Computed values

mBEEF gives hexagonal Ti6SnTe2 (P-62m, hexagonal) an electronic DOS in a window of about ±0.2 eV centered on the Fermi energy of 0.938 states/eV per atom, a spin polarization near the Fermi level of 46.43 % and a maximum spin magnetic moment on a single atom of 0.515 Bohr magnetons.
r²SCAN+SOC predicts that tetragonal Cu3AuZn4 (P4/mmm, tetragonal) (in the Pt3AuZn4 lattice) has an electronic DOS in a window of about ±0.2 eV centered on the Fermi energy of 0.271 states/eV per atom.
DFT-LDA predicts that 2H-TaS2 (P6_3/mmc, hexagonal) (uniaxial [11-20] strain of -1.5%) has an electronic DOS in a window of about ±0.2 eV centered on the Fermi energy of 0.757 states/eV per atom, an energy difference ΔE with respect to the unstrained lattice of 2.497 meV per atom and a uniaxial stress (tension positive) of -3.021 GPa.
AM05 predicts that orthorhombic HgSnSe (Cmme, orthorhombic) has an electronic DOS in a window of about ±0.2 eV centered on the Fermi energy of 0.129 states/eV per atom.
LAK predicts that tetragonal Ni3CuAl4 (P4/mmm, tetragonal) has an electronic DOS in a window of about ±0.2 eV centered on the Fermi energy of 0.314 states/eV per atom.
DFT (r2SCAN) gives B19 TiPt (Pmma, orthorhombic) ((001) biaxial strain, ε = -1%) an electronic DOS in a window of about ±0.2 eV centered on the Fermi energy of 0.841 states/eV per atom, an avg. Fermi velocity v_F of 3.824 10⁵ m/s, an energy difference ΔE with respect to the unstrained lattice of 4.033 meV per atom and an average in-plane stress (tensile positive) of -4.261 GPa.
LDA (VWN) gives Sc4S (R-3m) an electronic DOS in a window of about ±0.2 eV centered on the Fermi energy of 1.417 states/eV per atom.
DFT (r2SCAN) gives tetragonal TiNiCu2 (P4/nmm, tetragonal) an electronic DOS in a window of about ±0.2 eV centered on the Fermi energy of 0.463 states/eV per atom.